When aluminum substituting for gallium (Al_Ga) (site 1 of 3) in Y2Cu3InGa4 (C222, orthorhombic) (substituted fraction x = 1/12) is calculated with r²SCAN, the density of states within about 0.4 eV of the Fermi level is 0.336 states/eV per atom. When Co5Al3 (Cmmm, orthorhombic) is calculated with GGA-PBEsol, the volume is 11.1 Å³ per atom. When a (010)-oriented surface of ScPb2BiO6 (P2_1/c, monoclinic) (11.7 Å thick) is calculated with r2SCAN+rVV10, the electron affinity is 4.68 eV. When the (001) surface of Pt2AuAg8 (C2/m) (6.1 Å film) is calculated with HSEsol, the work function is 4.48 eV. When ScAsO4 (P21/c) is calculated with r²SCAN, the volume is 10.4 Å³ per atom. We ran PET-OMat-S (machine-learned potential) on hafnium substituting for zirconium (Hf_Zr) in ordered Zr0.5Ti0.5O2 (P2/c, monoclinic) (substituted fraction x = 1/4) and found that its substitution energy is -0.25 eV. We ran r2SCAN+rVV10 on chlorine substituting for oxygen (Cl_O) (next to 2 Bi and 1 In) in InBiO4 (P2/c, monoclinic) (substituted fraction x = 1/16) and found that its calculated widest gap near the Fermi level is 1.625 eV and its calculated gap between filled and empty levels is 0.000 eV. We ran r²SCAN on a neutral vacant antimony site (Va_Sb) (site 2 of 5) in Ga2Al4AsSb5 (P3m1, trigonal) (36-atom supercell, referenced to the pure elements) and found that its formation energy is 3.69 eV. When a neutral Si vacancy (site 3 of 5) in MoSi5C6 (P3m1) (48-atom cell) is calculated with GFN1-xTB (tight binding), the density of states within about 0.4 eV of the Fermi level is 0.270 states/eV per atom. When tungsten substituting for uranium (W_U) in Ba2UCoO6 (Fm-3m, cubic) (substituted fraction x = 1/4) is calculated with GGA-PBEsol, the net spin moment of the cell is 12 μB and the largest spin moment on one atom is 2.416 μB. When magnesium substituting for indium (Mg_In) in Fr2AgInCl6 (Fm-3m, cubic) (substituted fraction x = 1/4) is calculated with HSE, the calculated widest gap near the Fermi level is 2.604 eV, the calculated gap between filled and empty levels is 0.000 eV and the largest spin moment on one atom is 0.093 μB. We ran r²SCAN on a (001)-oriented surface of Cs3H2F (Immm, orthorhombic) (19.6 Å thick) and found that its electron affinity is 0.46 eV.